{"formula": "cubic GaP", "case": "interstitial He atom (He_i), in the energetically most favorable arrangement on its migration route", "xc": "hybrid DFT (HSE06)", "remark": "not checked against measurements", "V_rel (q = 0) [Å3]": 4.2}